Calculated properties

With LDA, we obtain for HfMoS2Te2 (P3m1, trigonal) (+1.6% biaxial strain in the (0001) plane, other dimensions held) a computed VBM–CBM gap of 0.00 eV. With HSE, we obtain for TiWO5 (I4mm, tetragonal) a computed VBM–CBM gap of 1.92 eV.